{"formula": "ThGe2", "sg": "Cmmm", "case": "(100) surface, 6.0 Å film", "xc": "GGA-PBEsol", "surface energy [J/m2]": 1.2}
{"formula": "SrAl4", "sg": "I4/mmm", "case": "(100) slab, film thickness 6.6 Å", "xc": "r2SCAN+D4", "remark": "doubtful: it includes the strain energy of another functional's geometry", "surface energy [J/m2]": 1.0}
{"formula": "HfTi2N2O", "sg": "I4mm", "case": "(110) surface, 6.5 Å film", "xc": "SevenNet-0 (machine-learned potential)", "surface energy [J/m2]": 1.2}
{"formula": "AlGaAs2", "sg": "Cm", "case": "(010) slab, film thickness 6.0 Å", "xc": "r²SCAN", "remark": "doubtful: it includes the strain energy of another functional's geometry", "surface energy [J/m2]": 0.8}